Computed values

compound  space group  system  theory  remark  result
Co2FeNi6  No. 12  -  DFT-r2SCAN  -  E_form -0.04 eV/atom
Mo2Ir3Co3  Pm  -  AM05  doubtful: it includes the strain energy of another functional's geometry  E_form -0.22 eV/atom
Mn4NiC2As  P-6m2  +1.6% biaxial strain in the (11-20) plane, other dimensions held  PBEsol+DMFT  -  max. long-lived d moment (PM state) 2.004 Bohr magnetons; largest instantaneous d-shell magnetic moment 2.636 Bohr magnetons
NaLi2AcP2  No. 164  +1.6% uniaxial strain along [0001]  PET-OMat-S (machine-learned potential)  -  volume per atom 20.6 Å^3/atom